{"compound": "Ni1 Pt5 Sb1", "space_group": "#123", "method": "r²SCAN", "maximum on-site magnetic moment [Bohr magnetons]": 1.21, "spontaneous magnetization [T]": 0.00, "absolute DOS spin polarization at EF [%]": 0.00, "ferromagnetic stabilization energy relative to the lowest competing magnetic order [meV per magnetic atom]": -71}